First-principles data

the hydroxylated β-Ga2O3(010) surface (5.8 terminal OH nm⁻², 5.8 bridging OH nm⁻²) after substitution of Cl for 0.7 OH nm⁻² (surface unit cell of 1.37 nm²) was studied in rev-vdW-DF2//r2SCAN+rVV10, where its change in the vacuum level from the unmodified surface, with potentials aligned deep in the slab equals 0.31 eV. Si(100) slab with Cl surface coverage of 5.1 atoms per square nanometre, built from the bare p(2×2) surface with buckled dimers (surface unit cell of 1.18 nm²) was studied in r2SCAN+rVV10 (remark: this method missed its lab check on level shifts), where its change in the vacuum level from the unmodified surface, with potentials aligned deep in the slab equals 0.56 eV. Cl-substituted m-ZrO2(-111), initially bare, with 1.5 O per nm² removed and 2 Cl added for each (surface unit cell of 1.33 nm²) was studied in HSE06//r2SCAN+rVV10, where its change in the vacuum level from the unmodified surface, with potentials aligned deep in the slab equals 0.68 eV. Within RPBE//r2SCAN+rVV10, monolayer MoS2, after replacing 2.9 S per nm² by O (1.40 nm² cell) is found to have a change in the vacuum level from the unmodified surface, with potentials aligned deep in the slab of 0.28 eV.